Computed values

SevenNet-0 (machine-learned potential) predicts that Co2AsSb [Cm] has a bulk modulus of 135 GPa. LDA gives Sn3GeS6Se2 [C2/m] a bulk modulus of 46 GPa. PBE gives Pb$_{2}$HfZrO$_{6}$ [R3m] a bulk modulus of 124 GPa. SevenNet-0 (machine-learned potential) gives MgZnCd$_{3}$O$_{5}$ [Cm] a bulk modulus of 102 GPa. PET-OMAD-S (machine-learned potential) gives Sc$_{3}$In$_{2}$GaN$_{6}$ [P3m1] a bulk modulus of 140 GPa. MACE-MPA-0 (machine-learned potential) predicts that MgZnSn$_{2}$O$_{6}$ [R3] has a bulk modulus of 147 GPa. PBEsol gives CdTe a bulk modulus of 41 GPa. Experimentally, it has a bulk modulus of 42.9 GPa. PBE gives Sc$_{3}$InO$_{6}$ [R3] a bulk modulus of 168 GPa. MACE-MPA-0 (machine-learned potential) predicts that CoCu [P-3m1] has a bulk modulus of 159 GPa. Stillinger-Weber (force field) gives Cd$_{2}$HgSeTe$_{2}$ [P3m1] a bulk modulus of 46 GPa. MACE-MPA-0 (machine-learned potential) gives zinc blende CdS [F-43m] a bulk modulus of 51 GPa. When CdS (hexagonal, P63mc) is measured, the bulk modulus is 59 GPa (293 K, polycrystal average from single-crystal data). vdW-DF2 gives Sn$_{3}$PbS$_{4}$ [Pm-3m] a bulk modulus of 43 GPa. PBEsol predicts that Ag2InGaTe4 [I-4] has a bulk modulus of 47 GPa. PBEsol gives Ru2CoCu [Pmmm] (remark: doubtful) a bulk modulus of 277 GPa. PBE predicts that LiAg$_{3}$O$_{2}$ [R-3m] has a bulk modulus of 66 GPa. PBEsol predicts that Ru5Pt [Pmmn] has a bulk modulus of 339 GPa.